Calculated properties

Within r2SCAN meta-GGA, NaZrS2 [R-3m] is found to have a bulk elastic modulus of 65 GPa.